Calculated properties

low-density amorphous InGaZnO$_{4}$ (5.24 g/cm³), O atom (bonded to 2 Ga and 1 Zn at 1.81 to 2.05 Å), defect-free, melt-quenched sample 3; r²SCAN with semicore states (remark: such values missed their lab check; a learned potential made the glass); C_Q(¹⁷O) 5.49 MHz
addition CrO$_{2}$Cl$_{2}$(g) + CH$_{3}$OH(g) → CrO(CH$_{3}$O)(OH)Cl$_{2}$(g); r²SCAN-D4//ωB97X-D3(BJ) (remark: not checked against measurements); activation enthalpy at 298 K relative to the separated reactants on the singlet surface 95.6 kJ mol⁻¹
amorphous oxide with a metal composition of In:Ga:Zn = 1:1:2, Zn atom (bonded to 3 O and 2 H; to 4 O without the defect; 1.71 Å from the defect) at an O vacancy holding two H (charge 0; as two H on metals; the missing O was bonded to 1 In and 3 Zn; nearest metals Zn at 1.8 Å, In at 2.1 Å, Zn at 2.1 Å, Zn at 2.6 Å and Zn at 3.5 Å); HSE06 on r²SCAN geometries (remark: such values missed their lab check; a learned potential made the glass); ⁶⁷Zn C_Q 38.6 MHz
amorphous oxide with a metal composition of In:Ga:Zn = 1:1:4, Zn atom (bonded to 4 O at 1.90 to 2.06 Å), defect-free, melt-quenched sample 3; LAK on r²SCAN geometries (remark: such values missed their lab check; a learned potential made the glass; the sign means little, as η is near 1); ⁶⁷Zn C_Q -14.7 MHz